Relaxed structures from a DFT study of Ni at the coincidence interface of Mo(110) with Ti(0001)

They can include metastable forms and reference structures, such as a clean host or a free molecule. Learned potentials proposed many of the starting structures, and made any amorphous part.

A periodic cell (Mo89NiTi56), relaxed in r2SCAN with the first 29 atoms held:
146
Lattice="0 7.7175 0 -13.6428 0 0 -0.4604 0.2847 22.5876" pbc="T T T"
Ti -8.291 3.054 19.287
Ti -9.329 5.986 19.28
Ti -10.351 1.197 19.369
Ti -13.25 1.734 19.386
Ti -2.464 1.994 19.376
Ti -5.329 2.305 19.384
Ti -11.328 4.028 19.397
Ti -0.557 4.403 19.378
Ti -3.414 4.654 19.372
Ti -6.286 5.035 19.383
Ti -12.299 6.763 19.404
Ti -1.513 7.059 19.379
Ti -4.371 7.33 19.373
Ti -7.268 7.846 19.357
Mo -0.627 0.633 21.62
Mo -8.83 0.688 21.631
Mo -3.367 0.73 21.611
Mo -9.736 3.237 21.642
Mo -1.538 3.235 21.611
Mo -4.283 3.332 21.618
Mo -13.357 5.752 21.632
Mo -2.453 5.841 21.608
Mo -7.922 5.859 21.638
Mo -5.194 5.923 21.632
Mo -11.559 0.61 21.684
Mo -6.092 0.772 21.662
Mo -12.452 3.169 21.651
Mo -7.003 3.317 21.664
Mo -10.648 5.784 21.671
Mo -1.997 1.688 1.235
Mo -0.176 4.246 1.242
Mo -2.904 4.268 1.235
Mo -3.815 6.846 1.242
Mo -1.088 6.826 1.237
Mo -12.911 1.671 1.254
Mo -10.168 1.661 1.286
Mo -7.455 1.704 1.299
Mo -4.724 1.704 1.251
Mo -11.08 4.233 1.272
Mo -8.36 4.261 1.304
Mo -5.639 4.282 1.261
Mo -11.998 6.809 1.265
Mo -9.26 6.815 1.301
Mo -6.55 6.856 1.276
Mo -11.093 0.393 3.49
Mo -8.356 0.393 3.487
Mo -5.621 0.397 3.491
Mo -2.908 0.406 3.489
Mo -0.181 0.389 3.479
Mo -12.003 2.961 3.483
Mo -9.268 2.972 3.497
Mo -6.527 2.969 3.492
Mo -3.809 2.975 3.483
Mo -1.09 2.966 3.478
Mo -12.914 5.533 3.479
Mo -10.175 5.535 3.504
Mo -7.436 5.541 3.494
Mo -4.709 5.549 3.475
Mo -1.996 5.541 3.478
Mo -12.915 1.675 5.715
Mo -10.175 1.677 5.71
Mo -7.435 1.679 5.71
Mo -1.994 1.672 5.721
Mo -8.322 4.231 5.739
Mo -2.905 4.249 5.721
Mo -0.182 4.244 5.717
Mo -11.093 4.252 5.712
Mo -5.623 4.261 5.716
Mo -12.007 6.822 5.713
Mo -9.259 6.824 5.711
Mo -6.529 6.827 5.715
Mo -3.808 6.821 5.724
Mo -1.089 6.816 5.721
Mo -4.738 1.703 5.753
Mo -11.07 0.368 7.91
Mo -8.342 0.448 7.904
Mo -5.63 0.393 7.941
Mo -0.172 0.371 7.95
Mo -11.988 2.935 7.926
Mo -9.271 2.971 7.896
Ni -6.511 2.969 7.912
Mo -12.895 5.509 7.94
Mo -10.158 5.532 7.891
Mo -4.742 5.496 7.948
Mo -7.449 5.558 7.919
Mo -2.913 0.375 7.96
Mo -1.08 2.942 7.956
Mo -3.798 2.964 7.955
Mo -1.994 5.523 7.964
Mo -12.895 1.587 10.122
Mo -7.432 1.694 10.089
Mo -4.759 1.754 10.112
Mo -13.807 4.157 10.149
Mo -11.068 4.208 10.129
Mo -8.313 4.26 10.064
Mo -5.643 4.324 10.139
Mo -11.996 6.752 10.114
Mo -9.25 6.823 10.142
Mo -6.533 6.901 10.113
Mo -1.998 1.641 10.167
Mo -10.151 1.661 10.153
Mo -2.91 4.243 10.165
Mo -3.825 6.844 10.169
Mo -1.076 6.755 10.164
Ti -2.905 0.392 12.4
Ti -5.761 0.669 12.372
Ti -11.738 2.278 12.421
Ti -0.998 2.765 12.41
Ti -3.863 3.05 12.388
Ti -6.718 3.365 12.362
Ti -12.716 5.064 12.4
Ti -1.945 5.445 12.409
Ti -4.801 5.723 12.423
Ti -7.693 6.111 12.377
Ti -13.678 7.791 12.403
Ti -8.685 1.259 12.46
Ti -9.698 4.165 12.481
Ti -10.731 7.097 12.476
Ti -7.323 0.274 14.693
Ti -10.372 1.098 14.729
Ti -13.254 1.603 14.739
Ti -2.49 2.021 14.725
Ti -5.397 2.469 14.685
Ti -8.312 3.119 14.711
Ti -11.366 3.859 14.733
Ti -0.56 4.329 14.732
Ti -3.447 4.725 14.731
Ti -6.379 5.214 14.687
Ti -9.336 5.994 14.722
Ti -12.319 6.591 14.741
Ti -1.527 7.04 14.725
Ti -4.413 7.46 14.72
Ti -5.758 0.793 17.041
Ti -3.853 3.066 17.048
Ti -6.685 3.518 17.036
Ti -9.697 4.152 17.05
Ti -1.918 5.386 17.049
Ti -4.808 5.786 17.047
Ti -7.644 6.252 17.046
Ti -2.884 0.37 17.054
Ti -8.661 1.297 17.059
Ti -11.677 2.128 17.086
Ti -0.958 2.667 17.055
Ti -12.643 4.903 17.09
Ti -10.717 7.028 17.07
Ti -13.631 7.649 17.074

A slab (Mo90NiTi56, net moment 11.9 μB), relaxed in r2SCAN with the first 29 atoms held:
147
Lattice="0 7.7175 0 -13.6428 0 0 0 0 33.23" pbc="T T F"
Ti -8.291 3.054 13.339
Ti -9.329 5.986 13.331
Ti -7.268 0.128 13.408
Ti -10.351 1.197 13.42
Ti -13.25 1.734 13.438
Ti -2.464 1.994 13.427
Ti -5.329 2.305 13.435
Ti -11.328 4.028 13.448
Ti -0.557 4.403 13.429
Ti -3.414 4.654 13.423
Ti -6.286 5.035 13.434
Ti -1.513 7.059 13.43
Ti -4.371 7.33 13.424
Ti -12.299 6.763 13.455
Mo -11.559 0.61 15.735
Mo -0.627 0.633 15.671
Mo -8.83 0.688 15.682
Mo -3.367 0.73 15.662
Mo -6.092 0.772 15.713
Mo -12.452 3.169 15.702
Mo -9.736 3.237 15.693
Mo -1.538 3.235 15.662
Mo -7.003 3.317 15.715
Mo -4.283 3.332 15.669
Mo -13.357 5.752 15.683
Mo -10.648 5.784 15.722
Mo -2.453 5.841 15.659
Mo -7.922 5.859 15.689
Mo -5.194 5.923 15.683
Ni -10.388 5.477 5.063
Ti -2.872 0.369 6.482
Ti -5.806 0.839 6.535
Ti -0.851 2.591 6.537
Ti -3.805 3.108 6.456
Ti -6.761 3.616 6.496
Ti -12.47 4.857 6.476
Ti -1.856 5.351 6.507
Ti -4.836 5.848 6.511
Ti -7.899 6.32 6.477
Ti -13.547 7.548 6.519
Ti -8.719 1.443 6.556
Ti -11.584 2.087 6.559
Ti -9.647 4.202 6.817
Ti -10.628 7.028 6.766
Ti -7.388 0.307 8.703
Ti -13.194 1.497 8.724
Ti -2.492 2.056 8.673
Ti -5.371 2.577 8.661
Ti -0.541 4.301 8.683
Ti -3.467 4.774 8.672
Ti -6.434 5.325 8.666
Ti -1.537 7.054 8.685
Ti -4.421 7.521 8.696
Ti -10.294 1.137 8.84
Ti -8.207 3.052 8.82
Ti -11.402 3.768 8.831
Ti -12.333 6.488 8.795
Ti -9.278 5.958 8.935
Ti -2.879 0.372 11.103
Ti -5.752 0.811 11.091
Ti -0.947 2.652 11.106
Ti -3.829 3.07 11.101
Ti -6.648 3.534 11.105
Ti -9.694 4.082 11.124
Ti -1.914 5.377 11.098
Ti -4.787 5.786 11.098
Ti -7.593 6.252 11.139
Ti -10.751 7.019 11.143
Ti -0.004 7.629 11.139
Ti -8.63 1.258 11.161
Ti -11.711 2.103 11.171
Ti -12.656 4.885 11.154
Mo -10.629 1.949 17.925
Mo -13.37 1.957 17.889
Mo -7.923 1.991 17.934
Mo -5.19 1.994 17.886
Mo -2.458 1.976 17.866
Mo -11.542 4.519 17.91
Mo -8.824 4.548 17.943
Mo -0.636 4.532 17.875
Mo -6.104 4.572 17.895
Mo -3.369 4.557 17.867
Mo -12.459 7.097 17.902
Mo -9.724 7.103 17.941
Mo -7.016 7.144 17.914
Mo -4.279 7.134 17.875
Mo -1.547 7.112 17.869
Mo -11.558 0.684 20.131
Mo -8.821 0.688 20.137
Mo -6.088 0.691 20.124
Mo -3.365 0.694 20.108
Mo -0.643 0.682 20.112
Mo -12.466 3.253 20.123
Mo -9.736 3.262 20.138
Mo -6.996 3.261 20.131
Mo -4.273 3.269 20.111
Mo -1.551 3.259 20.108
Mo -13.375 5.824 20.117
Mo -10.649 5.833 20.136
Mo -7.907 5.832 20.136
Mo -5.181 5.84 20.115
Mo -2.458 5.835 20.106
Mo -2.457 1.975 22.346
Mo -3.365 4.547 22.345
Mo -0.642 4.547 22.347
Mo -4.273 7.12 22.347
Mo -1.55 7.12 22.346
Mo -13.376 1.975 22.35
Mo -10.644 1.973 22.361
Mo -7.912 1.975 22.36
Mo -5.181 1.975 22.352
Mo -11.555 4.546 22.36
Mo -8.823 4.547 22.36
Mo -6.091 4.548 22.356
Mo -12.466 7.119 22.355
Mo -9.733 7.119 22.361
Mo -7.002 7.12 22.359
Mo -11.556 0.689 24.595
Mo -8.823 0.688 24.599
Mo -6.09 0.688 24.594
Mo -3.365 0.688 24.588
Mo -0.641 0.688 24.589
Mo -12.466 3.262 24.593
Mo -9.735 3.261 24.599
Mo -7.001 3.261 24.596
Mo -4.273 3.261 24.59
Mo -1.549 3.261 24.587
Mo -13.375 5.834 24.591
Mo -10.646 5.834 24.597
Mo -7.912 5.833 24.598
Mo -5.182 5.833 24.592
Mo -2.457 5.834 24.587
Mo -13.375 1.978 26.719
Mo -10.646 1.978 26.72
Mo -7.912 1.972 26.72
Mo -5.182 1.971 26.718
Mo -2.457 1.975 26.718
Mo -8.823 4.547 26.719
Mo -6.091 4.544 26.719
Mo -3.364 4.545 26.718
Mo -11.556 4.55 26.72
Mo -0.641 4.55 26.718
Mo -12.466 7.123 26.719
Mo -9.734 7.122 26.72
Mo -7.001 7.116 26.72
Mo -4.272 7.117 26.718
Mo -1.549 7.121 26.718

A slab (Mo90NiTi56, net moment 12.5 μB), relaxed in r2SCAN with the first 29 atoms held:
147
Lattice="0 7.7175 0 -13.6428 0 0 0 0 33.23" pbc="T T F"
Ti -8.291 3.054 13.339
Ti -9.329 5.986 13.331
Ti -7.268 0.128 13.408
Ti -10.351 1.197 13.42
Ti -13.25 1.734 13.438
Ti -2.464 1.994 13.427
Ti -5.329 2.305 13.435
Ti -11.328 4.028 13.448
Ti -0.557 4.403 13.429
Ti -3.414 4.654 13.423
Ti -6.286 5.035 13.434
Ti -1.513 7.059 13.43
Ti -4.371 7.33 13.424
Ti -12.299 6.763 13.455
Mo -11.559 0.61 15.735
Mo -0.627 0.633 15.671
Mo -8.83 0.688 15.682
Mo -3.367 0.73 15.662
Mo -6.092 0.772 15.713
Mo -12.452 3.169 15.702
Mo -9.736 3.237 15.693
Mo -1.538 3.235 15.662
Mo -7.003 3.317 15.715
Mo -4.283 3.332 15.669
Mo -13.357 5.752 15.683
Mo -10.648 5.784 15.722
Mo -2.453 5.841 15.659
Mo -7.922 5.859 15.689
Mo -5.194 5.923 15.683
Ni -2.272 3.652 4.901
Ti -2.815 0.419 6.455
Ti -5.767 0.859 6.513
Ti -8.685 1.438 6.548
Ti -11.605 2.032 6.542
Ti -6.736 3.621 6.511
Ti -12.627 4.78 6.52
Ti -1.882 5.318 6.55
Ti -4.728 5.819 6.474
Ti -7.708 6.38 6.527
Ti -13.556 7.56 6.521
Ti -0.916 2.604 6.558
Ti -3.807 3.108 6.581
Ti -9.666 4.214 6.565
Ti -10.623 6.974 6.58
Ti -7.36 0.35 8.715
Ti -10.299 0.992 8.749
Ti -13.191 1.515 8.73
Ti -5.442 2.54 8.718
Ti -8.327 3.138 8.726
Ti -11.294 3.746 8.726
Ti -6.346 5.32 8.674
Ti -12.263 6.483 8.718
Ti -1.523 7.057 8.697
Ti -4.399 7.523 8.661
Ti -2.492 2.018 8.755
Ti -0.544 4.286 8.757
Ti -3.465 4.785 8.763
Ti -9.295 5.912 8.754
Ti -2.881 0.345 11.101
Ti -5.744 0.796 11.098
Ti -8.652 1.31 11.147
Ti -0.937 2.637 11.111
Ti -3.84 3.067 11.11
Ti -6.686 3.537 11.098
Ti -9.686 4.139 11.142
Ti -12.615 4.873 11.15
Ti -1.902 5.369 11.108
Ti -4.807 5.796 11.106
Ti -7.644 6.261 11.124
Ti -10.698 7.005 11.146
Ti -13.611 7.616 11.126
Ti -11.659 2.097 11.154
Mo -10.629 1.949 17.925
Mo -13.37 1.958 17.889
Mo -7.923 1.991 17.935
Mo -5.19 1.994 17.885
Mo -2.457 1.977 17.867
Mo -11.542 4.519 17.91
Mo -8.825 4.548 17.943
Mo -0.636 4.533 17.875
Mo -6.104 4.572 17.895
Mo -3.368 4.557 17.866
Mo -12.459 7.097 17.902
Mo -9.724 7.104 17.941
Mo -7.016 7.144 17.914
Mo -4.278 7.134 17.874
Mo -1.547 7.112 17.87
Mo -11.558 0.685 20.131
Mo -8.821 0.688 20.137
Mo -6.088 0.692 20.123
Mo -3.365 0.694 20.108
Mo -0.642 0.682 20.112
Mo -12.466 3.253 20.123
Mo -9.736 3.263 20.139
Mo -6.996 3.261 20.131
Mo -4.273 3.27 20.111
Mo -1.551 3.259 20.108
Mo -13.375 5.824 20.117
Mo -10.649 5.833 20.137
Mo -7.907 5.832 20.136
Mo -5.181 5.841 20.115
Mo -2.457 5.835 20.106
Mo -2.457 1.975 22.346
Mo -3.364 4.548 22.345
Mo -0.641 4.548 22.347
Mo -4.273 7.12 22.347
Mo -1.55 7.12 22.346
Mo -13.376 1.975 22.35
Mo -10.644 1.974 22.362
Mo -7.912 1.975 22.36
Mo -5.181 1.975 22.352
Mo -11.555 4.546 22.36
Mo -8.822 4.547 22.36
Mo -6.091 4.548 22.356
Mo -12.466 7.12 22.355
Mo -9.733 7.119 22.361
Mo -7.001 7.121 22.359
Mo -11.556 0.689 24.595
Mo -8.823 0.689 24.599
Mo -6.09 0.688 24.594
Mo -3.365 0.689 24.588
Mo -0.64 0.689 24.589
Mo -12.466 3.262 24.593
Mo -9.734 3.261 24.599
Mo -7 3.261 24.596
Mo -4.273 3.261 24.59
Mo -1.549 3.261 24.587
Mo -13.375 5.834 24.591
Mo -10.646 5.834 24.597
Mo -7.911 5.834 24.598
Mo -5.181 5.833 24.592
Mo -2.457 5.834 24.587
Mo -13.375 1.978 26.719
Mo -10.645 1.978 26.72
Mo -7.912 1.972 26.72
Mo -5.181 1.972 26.718
Mo -2.457 1.975 26.718
Mo -8.823 4.547 26.719
Mo -6.091 4.544 26.719
Mo -3.364 4.546 26.718
Mo -11.556 4.55 26.72
Mo -0.641 4.551 26.718
Mo -12.466 7.123 26.719
Mo -9.734 7.122 26.72
Mo -7.001 7.117 26.72
Mo -4.272 7.117 26.718
Mo -1.549 7.122 26.718

A slab (Mo89NiTi56, net moment 15.3 μB), relaxed in r2SCAN with the first 29 atoms held:
146
Lattice="0 7.7175 0 -13.6428 0 0 0 0 33.23" pbc="T T F"
Ti -8.291 3.054 13.339
Ti -9.329 5.986 13.331
Ti -7.268 0.128 13.408
Ti -10.351 1.197 13.42
Ti -13.25 1.734 13.438
Ti -2.464 1.994 13.427
Ti -5.329 2.305 13.435
Ti -11.328 4.028 13.448
Ti -0.557 4.403 13.429
Ti -3.414 4.654 13.423
Ti -6.286 5.035 13.434
Ti -1.513 7.059 13.43
Ti -4.371 7.33 13.424
Ti -12.299 6.763 13.455
Mo -11.559 0.61 15.735
Mo -0.627 0.633 15.671
Mo -8.83 0.688 15.682
Mo -3.367 0.73 15.662
Mo -6.092 0.772 15.713
Mo -12.452 3.169 15.702
Mo -9.736 3.237 15.693
Mo -1.538 3.235 15.662
Mo -7.003 3.317 15.715
Mo -4.283 3.332 15.669
Mo -13.357 5.752 15.683
Mo -10.648 5.784 15.722
Mo -2.453 5.841 15.659
Mo -7.922 5.859 15.689
Mo -5.194 5.923 15.683
Ti -2.847 0.358 6.503
Ti -5.771 0.873 6.513
Ti -8.691 1.44 6.549
Ti -0.887 2.58 6.522
Ti -3.815 3.103 6.499
Ti -6.745 3.628 6.519
Ti -12.584 4.791 6.544
Ti -1.868 5.327 6.512
Ti -4.791 5.845 6.506
Ti -7.72 6.391 6.532
Ti -13.558 7.547 6.534
Ti -11.606 2.026 6.558
Ti -9.655 4.21 6.571
Ti -10.627 6.978 6.573
Ti -7.359 0.36 8.718
Ti -13.221 1.528 8.728
Ti -2.49 2.041 8.696
Ti -5.396 2.56 8.691
Ti -8.325 3.125 8.738
Ti -11.281 3.74 8.743
Ti -0.55 4.276 8.715
Ti -3.461 4.779 8.698
Ti -6.381 5.317 8.698
Ti -12.253 6.495 8.735
Ti -1.523 7.019 8.701
Ti -4.43 7.525 8.696
Ti -10.294 0.98 8.756
Ti -9.306 5.915 8.755
Ti -2.871 0.362 11.103
Ti -5.747 0.803 11.102
Ti -0.94 2.642 11.117
Ti -3.835 3.07 11.105
Ti -6.679 3.532 11.103
Ti -9.683 4.142 11.143
Ti -1.906 5.368 11.108
Ti -4.793 5.791 11.104
Ti -7.64 6.265 11.125
Ti -13.609 7.62 11.134
Ti -8.655 1.308 11.152
Ti -11.662 2.095 11.157
Ti -12.625 4.871 11.15
Ti -10.697 7 11.151
Mo -10.629 1.949 17.926
Mo -13.37 1.958 17.89
Mo -7.923 1.992 17.936
Mo -5.19 1.994 17.887
Mo -2.457 1.977 17.866
Mo -11.541 4.518 17.909
Mo -8.825 4.549 17.944
Mo -0.635 4.533 17.875
Mo -6.104 4.573 17.897
Mo -3.367 4.557 17.867
Mo -12.459 7.096 17.904
Mo -9.725 7.103 17.941
Mo -7.017 7.145 17.913
Mo -4.279 7.134 17.874
Mo -1.549 7.113 17.87
Mo -11.557 0.684 20.131
Mo -8.82 0.688 20.14
Mo -6.089 0.69 20.125
Mo -3.364 0.695 20.11
Mo -0.641 0.684 20.11
Mo -12.465 3.255 20.124
Mo -9.736 3.263 20.141
Mo -6.997 3.262 20.131
Mo -4.274 3.268 20.108
Mo -1.552 3.258 20.111
Mo -13.373 5.824 20.114
Mo -10.648 5.835 20.137
Mo -7.907 5.831 20.136
Mo -5.184 5.841 20.112
Mo -2.457 5.835 20.105
Mo -13.372 1.973 22.348
Mo -5.184 1.978 22.349
Mo -2.457 1.975 22.346
Mo -3.366 4.55 22.341
Mo -0.638 4.55 22.34
Mo -4.275 7.117 22.34
Mo -1.548 7.117 22.342
Mo -10.642 1.973 22.361
Mo -7.913 1.975 22.36
Mo -11.555 4.546 22.362
Mo -8.821 4.548 22.362
Mo -6.086 4.544 22.362
Mo -12.471 7.123 22.361
Mo -9.734 7.118 22.363
Mo -7.001 7.121 22.362
Mo -3.382 0.662 24.549
Mo -1.532 3.288 24.549
Mo -11.56 0.687 24.595
Mo -8.823 0.691 24.605
Mo -6.085 0.696 24.597
Mo -0.67 0.705 24.604
Mo -4.243 3.245 24.605
Mo -12.47 3.254 24.597
Mo -9.734 3.259 24.604
Mo -6.996 3.263 24.596
Mo -13.378 5.837 24.594
Mo -10.648 5.831 24.599
Mo -7.909 5.837 24.6
Mo -5.177 5.83 24.595
Mo -2.457 5.834 24.589
Ni -2.457 1.975 26.516
Mo -13.357 1.95 26.714
Mo -10.658 1.975 26.727
Mo -7.9 1.975 26.726
Mo -5.199 1.998 26.714
Mo -11.571 4.54 26.707
Mo -8.816 4.533 26.717
Mo -6.065 4.544 26.716
Mo -0.676 4.528 26.692
Mo -3.386 4.565 26.712
Mo -12.491 7.123 26.716
Mo -9.741 7.136 26.717
Mo -6.986 7.126 26.707
Mo -4.238 7.14 26.692
Mo -1.526 7.102 26.713

A slab (Mo90NiTi56, net moment 9.4 μB), relaxed in r2SCAN with the first 29 atoms held:
147
Lattice="0 7.7175 0 -13.6428 0 0 0 0 33.23" pbc="T T F"
Ti -8.291 3.054 13.339
Ti -9.329 5.986 13.331
Ti -7.268 0.128 13.408
Ti -10.351 1.197 13.42
Ti -13.25 1.734 13.438
Ti -2.464 1.994 13.427
Ti -5.329 2.305 13.435
Ti -11.328 4.028 13.448
Ti -0.557 4.403 13.429
Ti -3.414 4.654 13.423
Ti -6.286 5.035 13.434
Ti -1.513 7.059 13.43
Ti -4.371 7.33 13.424
Ti -12.299 6.763 13.455
Mo -11.559 0.61 15.735
Mo -0.627 0.633 15.671
Mo -8.83 0.688 15.682
Mo -3.367 0.73 15.662
Mo -6.092 0.772 15.713
Mo -12.452 3.169 15.702
Mo -9.736 3.237 15.693
Mo -1.538 3.235 15.662
Mo -7.003 3.317 15.715
Mo -4.283 3.332 15.669
Mo -13.357 5.752 15.683
Mo -10.648 5.784 15.722
Mo -2.453 5.841 15.659
Mo -7.922 5.859 15.689
Mo -5.194 5.923 15.683
Ti -12.337 2.057 5.915
Ti -2.921 0.317 6.472
Ti -5.776 0.732 6.545
Ti -10.024 2.813 6.492
Ti -3.963 3.07 6.537
Ti -6.967 3.594 6.48
Ti -12.508 4.772 6.5
Ti -1.914 5.371 6.502
Ti -10.852 7.419 6.497
Ti -0.046 7.526 6.537
Ti -1.131 2.596 6.586
Ti -4.889 5.772 6.556
Ti -7.838 6.207 6.632
Ti -8.418 1.14 6.809
Ni -10.086 5.124 6.959
Ti -13.124 1.565 8.618
Ti -2.585 1.971 8.733
Ti -5.565 2.492 8.666
Ti -0.527 4.338 8.681
Ti -3.414 4.719 8.692
Ti -12.256 6.496 8.7
Ti -1.551 7.053 8.731
Ti -4.372 7.477 8.723
Ti -10.349 1.106 8.811
Ti -8.43 3.263 8.767
Ti -6.351 5.183 8.774
Ti -7.184 0.196 8.884
Ti -11.321 3.81 8.853
Ti -9.363 6.133 8.96
Ti -2.872 0.345 11.129
Ti -5.678 0.785 11.141
Ti -8.654 1.268 11.111
Ti -11.719 2.111 11.098
Ti -0.934 2.656 11.061
Ti -3.873 3.07 11.093
Ti -6.691 3.466 11.119
Ti -9.687 4.114 11.111
Ti -12.672 4.915 11.143
Ti -1.915 5.354 11.097
Ti -4.778 5.779 11.106
Ti -13.629 7.653 11.106
Ti -7.6 6.206 11.162
Ti -10.787 7.038 11.155
Mo -10.629 1.949 17.925
Mo -13.371 1.957 17.889
Mo -7.922 1.991 17.935
Mo -5.189 1.994 17.886
Mo -2.458 1.976 17.866
Mo -11.542 4.519 17.91
Mo -8.824 4.548 17.943
Mo -0.636 4.533 17.876
Mo -6.104 4.573 17.895
Mo -3.368 4.557 17.867
Mo -12.459 7.097 17.902
Mo -9.724 7.103 17.941
Mo -7.016 7.144 17.914
Mo -4.279 7.135 17.874
Mo -1.547 7.112 17.869
Mo -11.558 0.685 20.131
Mo -8.821 0.688 20.137
Mo -6.088 0.692 20.123
Mo -3.365 0.694 20.108
Mo -0.643 0.682 20.112
Mo -12.466 3.253 20.123
Mo -9.736 3.263 20.138
Mo -6.996 3.261 20.131
Mo -4.273 3.27 20.111
Mo -1.551 3.259 20.108
Mo -13.375 5.824 20.117
Mo -10.648 5.834 20.136
Mo -7.907 5.832 20.136
Mo -5.181 5.841 20.115
Mo -2.458 5.835 20.106
Mo -2.457 1.975 22.346
Mo -3.365 4.548 22.345
Mo -0.642 4.548 22.347
Mo -4.273 7.12 22.347
Mo -1.55 7.12 22.346
Mo -13.376 1.975 22.35
Mo -10.644 1.974 22.361
Mo -7.912 1.975 22.36
Mo -5.181 1.975 22.352
Mo -11.555 4.546 22.36
Mo -8.822 4.547 22.36
Mo -6.091 4.548 22.356
Mo -12.466 7.12 22.355
Mo -9.733 7.119 22.361
Mo -7.002 7.121 22.359
Mo -11.556 0.689 24.595
Mo -8.823 0.689 24.599
Mo -6.09 0.688 24.594
Mo -3.365 0.689 24.588
Mo -0.64 0.689 24.589
Mo -12.466 3.262 24.593
Mo -9.734 3.261 24.599
Mo -7 3.261 24.596
Mo -4.273 3.261 24.59
Mo -1.549 3.261 24.587
Mo -13.375 5.834 24.591
Mo -10.646 5.834 24.597
Mo -7.912 5.834 24.598
Mo -5.182 5.833 24.592
Mo -2.457 5.834 24.587
Mo -13.375 1.978 26.719
Mo -10.645 1.978 26.72
Mo -7.912 1.972 26.72
Mo -5.182 1.972 26.718
Mo -2.457 1.975 26.718
Mo -8.823 4.547 26.719
Mo -6.091 4.544 26.719
Mo -3.364 4.546 26.718
Mo -11.556 4.551 26.72
Mo -0.641 4.551 26.718
Mo -12.466 7.123 26.719
Mo -9.734 7.122 26.719
Mo -7.001 7.117 26.72
Mo -4.272 7.117 26.718
Mo -1.549 7.122 26.718

A slab (Mo90NiTi56, net moment 15.3 μB), relaxed in r2SCAN with the first 29 atoms held:
147
Lattice="0 7.7175 0 -13.6428 0 0 0 0 33.23" pbc="T T F"
Ti -8.291 3.054 13.339
Ti -9.329 5.986 13.331
Ti -7.268 0.128 13.408
Ti -10.351 1.197 13.42
Ti -13.25 1.734 13.438
Ti -2.464 1.994 13.427
Ti -5.329 2.305 13.435
Ti -11.328 4.028 13.448
Ti -0.557 4.403 13.429
Ti -3.414 4.654 13.423
Ti -6.286 5.035 13.434
Ti -1.513 7.059 13.43
Ti -4.371 7.33 13.424
Ti -12.299 6.763 13.455
Mo -11.559 0.61 15.735
Mo -0.627 0.633 15.671
Mo -8.83 0.688 15.682
Mo -3.367 0.73 15.662
Mo -6.092 0.772 15.713
Mo -12.452 3.169 15.702
Mo -9.736 3.237 15.693
Mo -1.538 3.235 15.662
Mo -7.003 3.317 15.715
Mo -4.283 3.332 15.669
Mo -13.357 5.752 15.683
Mo -10.648 5.784 15.722
Mo -2.453 5.841 15.659
Mo -7.922 5.859 15.689
Mo -5.194 5.923 15.683
Ti -2.845 0.357 6.503
Ti -5.769 0.871 6.512
Ti -8.689 1.439 6.55
Ti -0.885 2.578 6.522
Ti -3.813 3.101 6.499
Ti -6.743 3.626 6.519
Ti -12.582 4.789 6.544
Ti -1.866 5.325 6.512
Ti -4.79 5.843 6.506
Ti -7.718 6.389 6.532
Ti -13.556 7.546 6.534
Ti -11.604 2.024 6.559
Ti -9.653 4.208 6.571
Ti -10.625 6.976 6.573
Ti -7.357 0.358 8.718
Ti -13.219 1.527 8.728
Ti -2.488 2.04 8.696
Ti -5.395 2.559 8.691
Ti -8.323 3.123 8.738
Ti -11.28 3.739 8.743
Ti -0.549 4.276 8.715
Ti -3.459 4.778 8.698
Ti -6.379 5.315 8.699
Ti -12.251 6.494 8.735
Ti -1.522 7.018 8.702
Ti -4.429 7.524 8.696
Ti -10.292 0.979 8.757
Ti -9.305 5.914 8.756
Ti -2.871 0.362 11.104
Ti -5.746 0.803 11.102
Ti -0.94 2.641 11.117
Ti -3.834 3.07 11.105
Ti -6.678 3.531 11.103
Ti -9.682 4.141 11.144
Ti -1.906 5.367 11.108
Ti -4.792 5.791 11.105
Ti -7.639 6.265 11.126
Ti -13.609 7.618 11.134
Ti -8.655 1.308 11.153
Ti -11.661 2.093 11.158
Ti -12.624 4.87 11.15
Ti -10.697 6.998 11.151
Mo -10.629 1.949 17.924
Mo -13.37 1.957 17.888
Mo -7.923 1.991 17.934
Mo -5.189 1.994 17.885
Mo -2.458 1.976 17.866
Mo -11.542 4.519 17.909
Mo -8.825 4.549 17.942
Mo -0.637 4.532 17.875
Mo -6.105 4.572 17.896
Mo -3.369 4.557 17.867
Mo -12.459 7.096 17.9
Mo -9.724 7.104 17.94
Mo -7.016 7.144 17.913
Mo -4.279 7.134 17.875
Mo -1.547 7.112 17.87
Mo -11.559 0.683 20.131
Mo -8.82 0.689 20.136
Mo -6.088 0.693 20.124
Mo -3.365 0.694 20.109
Mo -0.645 0.679 20.111
Mo -12.468 3.252 20.122
Mo -9.735 3.264 20.139
Mo -6.995 3.264 20.13
Mo -4.273 3.269 20.112
Mo -1.552 3.257 20.108
Mo -13.376 5.823 20.118
Mo -10.649 5.834 20.136
Mo -7.907 5.833 20.137
Mo -5.18 5.842 20.116
Mo -2.459 5.833 20.106
Mo -2.457 1.974 22.347
Mo -3.365 4.547 22.348
Mo -0.645 4.548 22.345
Mo -4.273 7.12 22.35
Mo -1.55 7.118 22.347
Mo -13.374 1.976 22.351
Mo -10.645 1.974 22.355
Mo -7.914 1.975 22.361
Mo -5.182 1.976 22.353
Mo -11.557 4.545 22.357
Mo -8.825 4.55 22.361
Mo -6.092 4.55 22.357
Mo -12.465 7.117 22.356
Mo -9.733 7.12 22.358
Mo -6.999 7.12 22.357
Mo -11.553 0.685 24.591
Mo -8.812 0.712 24.57
Mo -6.091 0.695 24.592
Mo -3.363 0.687 24.593
Mo -0.637 0.673 24.589
Mo -12.477 3.239 24.564
Mo -9.739 3.264 24.594
Mo -7.006 3.277 24.595
Mo -4.276 3.262 24.595
Mo -1.549 3.254 24.585
Mo -13.372 5.827 24.593
Mo -10.646 5.834 24.604
Mo -7.915 5.841 24.599
Mo -5.184 5.838 24.594
Mo -2.456 5.829 24.589
Mo -13.372 1.96 26.707
Mo -10.646 1.978 26.725
Mo -7.918 1.991 26.707
Mo -5.186 1.976 26.718
Mo -2.454 1.97 26.717
Mo -11.591 4.503 26.741
Mo -3.367 4.547 26.718
Mo -0.642 4.543 26.72
Mo -6.107 4.556 26.721
Mo -7.002 7.124 26.722
Mo -4.27 7.116 26.718
Mo -1.535 7.111 26.721
Mo -9.699 7.168 26.741
Mo -8.842 4.565 26.767
Mo -12.45 7.106 26.767
Ni -10.652 5.841 28.473
